Simulation summary

formula; symmetry; case; functional; computed lowest direct bandgap [eV]
IrNaK2H6; Fm-3m; -1.6% biaxial strain parallel to (110); HSE06; 3.946